DFT results

(11-20)-oriented rhombohedral InAl4P4As surface (No. 160), film thickness 7.9 Å | DFT-PBEsol | conduction band minimum below the vacuum level 4.34 eV
(010)-oriented monoclinic CuBiO2 surface (No. 12), film thickness 9.0 Å | DFT-PBEsol | E_surf 0.39 J/m^2
tetragonal PtPdAgAl (No. 99), cadmium atom occupying an aluminum lattice site (CdAl), 1 out of 8 | hybrid DFT (HSE06) | electronic density of states near the Fermi level (within about 0.4 eV) 0.219 states/eV per atom
rhombohedral Mg3Ni2In2 (No. 166) | PET-OMat-S (machine-learned potential) | modulus of rigidity (Hill average) 26.64 GPa | E_VRH 70.45 GPa | single-crystal elastic constant C11 127.3 GPa | single-crystal elastic constant C12 79.57 GPa | single-crystal elastic constant C13 32.87 GPa | single-crystal elastic constant C33 83.81 GPa
hexagonal V3AlC2 (No. 194), nitrogen atom occupying a carbon lattice site (N_C), 1 out of 16 | hybrid DFT (HSE06) | electronic density of states near the Fermi level (within about 0.4 eV) 0.354 states/eV per atom
(10-10)-oriented hexagonal HfAu2Al surface (No. 194), film thickness 11.4 Å | HISS (remark: doubtful: it includes the strain energy of another functional's geometry) | E_surf 1.97 J/m^2
SbS (P-3m1), Bi substituting for Sb (site 2 of 3), 1 in 18 | PET-OMat-S+D3(BJ) (machine-learned potential) | energy of substitution -0.34 eV
cubic ZrAuZn2 (No. 225) | DFT (r2SCAN) | computed energy band gap 0.00 eV